Simulation summary

Q: What does r²SCAN on r²SCAN+rVV10 geometries give for a surface Ge atom (bonded to 4 Ge; 1.6 Å below the surface's top heavy atom; one of 8 alike) of bare Ge(100), with buckled dimers (p(2×2))?
A: The ground-state partial charge on Ge from Bader analysis is -0.06 e and the Bader atomic charge q(Ge) in the core-hole final state, hole charge counted is -0.39 e.

Task: estimate the DFT-r2SCAN result for a pair made of N substituting for O and an interstitial H atom (N_O–H_i) in rutile germanium dioxide (q = 0).
Answer: Bader charge of one Ge atom 2.8 Å from the defect center 2.57 e, avg. Bader charge (2 O sites, 3.0 Å from defect center) -1.30 e and avg. Bader charge (2 O sites, 3.2 Å from defect center) -1.30 e